Within PET-MAD (on structures that it relaxed, not DFT), a (101)-oriented TcNi3Ge4 surface (No. 6) is found to have a H2 dissociation barrier starting from the gas-phase molecule, with energies and relaxed structures from a machine-learned interatomic potential of 0.00 eV and a dissociation barrier of adsorbed H2 (MLIP, on MLIP-relaxed structures) of 0.02 eV.